crystal, symmetry, functional, result
MgCrO4, Cmcm, r²SCAN, computed E_g (direct) 2.76 eV
B₉Ba₃InO₁₈, "P6₃/m, #176", r²SCAN+rVV10, atomic volume 11.6 Å3/atom
CdEuHSb, "P4/nmm, #129", r²SCAN+U, energy of the trivalent state relative to the divalent state 1.26 eV per ion; volume contraction on going from the divalent to the trivalent state 6.4 %
Hf4Re3Co, Im-3m, r²SCAN, E_f -0.35 eV atom⁻¹
In₂Lu₄O₉, "C2/m, #12", HSE, E_f -2.95 eV atom⁻¹
Co₄HfTa, "P4/mmm, #123", r²SCAN, total magnetic moment per atom 0.00 μ_B/atom
NaLi2AgTa4O12, Immm, r²SCAN, calculated density 7.73 g/cm3; cohesive energy per atom 6.37 eV atom⁻¹
AlH₂Ti₇, "P4/mmm, #123", r²SCAN, calculated density 4.37 g/cm3; formation energy with respect to competing phases 37 meV per atom; cohesive energy per atom 4.35 eV atom⁻¹; N(E_F) 0.77 per eV per atom
La₂MgSb₂, "P4/mbm, #127", r²SCAN, total magnetic moment per atom 0.00 μ_B/atom
Na₂Pd₃Se₄, "Fmmm, #69", r²SCAN, calculated density 4.94 g/cm3; formation energy with respect to competing phases 96 meV per atom; cohesive energy per atom 3.34 eV atom⁻¹
CsCaBr2Cl, Pnma, GGA-PBE, atomic volume 36.4 Å3/atom
BaHMgN, "P4/nmm, #129", r²SCAN, total magnetic moment per atom 0.00 μ_B/atom